Simulation summary

WZrTe4 [Pmn21]
functional: r²SCAN+D3(BJ)+SOC
density of states N(E) averaged over approximately EF ± 0.4 eV: 0.484 states/eV per atom

PtCoO2 delafossite, neutral Pt monovacancy, 28-site supercell
functional: PBE
density of states N(E) averaged over approximately EF ± 0.4 eV: 0.375 states/eV per atom
degree of spin polarisation around EF: -11.25 %
largest atomic spin magnetic moment: 0.070 Bohr magnetons